First-principles data

r2SCAN with a full core hole predicts that an O atom (neighbours Zn at 2.04 Å (which has 4 O), In at 2.08 Å (5 O), In at 2.14 Å (5 O), In at 2.16 Å (6 O)) in amorphous InGaZnO₄ with a low mass density of 5.24 g cm⁻³ (defect-free quenched configuration #4, spectral broadening 1 eV, measured ZnO peak used as the energy calibration standard) (remark: not checked against measurements; a learned potential made the glass) has an oxygen K-edge photoabsorption cross section at peak 1 of 2 of 1.02 Mb and a σ_abs at O K-edge peak 2 of 2 of 0.87 Mb.